Ge(C$_{6}$H$_{4}$O$_{2}$)(OH)$_{4}$²⁻ (aq), octahedral, singlet, ligand bound by 2 phenolic O; ligand, in any protonation state: catecholate / ωB97M-V/SMD//B3LYP-D4 with no outer waters / Wiberg bond order from Ge to the ligand's phenolic O: 0.47 / lowest Wiberg bond order from Ge to hydroxide: 0.56 / highest Wiberg bond order from Ge to hydroxide: 0.58